When ZnS (F-43m) is measured, the band gap is 3.67 eV (zinc-blende, 298 K, direct, optical absorption).
Q: What does RPBE give for zinc-blende ZnS (F-43m)?
A: The theoretical band gap is 2.28 eV.